Pb2HgO2Cl2 (space group C2/m) was studied in r2SCAN + spin-orbit coupling, where its VB spin splitting equals 0.00 meV, its valence-band spin-splitting coefficient α equals 0.00 eV Å, its conduction-band spin splitting equals 0.00 meV and its spin-splitting strength α in the conduction band equals 0.00 eV Å.